DFT results

(010)-oriented ordered Sc3.5Ga1.5N surface (space group No. 65), top layer Sc, then Ga
functional: r2SCAN meta-GGA
vertical relaxation of surface scandium (negative towards the centre of the slab): -0.01 Å